First-principles data

At the DFT (r2SCAN) level, SrZn2GeSi (space group I4mm) shows a minimum Ge–Si interatomic distance of 2.46 Å, a minimum Zn–Si interatomic distance of 2.54 Å and a minimum Sr–Ge interatomic distance of 3.31 Å.

At the DFT (r2SCAN) level, Lu5Si3O (space group I4/mcm) shows a Lu 5d PDOS at E_F (states/eV/Lu atom) of 0.74, a Lu 4f PDOS at E_F (states/eV/Lu atom) of 0.002, a Si 3p PDOS at E_F (states/eV/Si atom) of 0.096 and an O 2p PDOS at E_F (states/eV/O atom) of 0.046.